strontium aluminum niobate [P4/mmm], under uniaxial strain of +1% in the [001] direction; HSE06; atomic volume 12.0 Å3/atom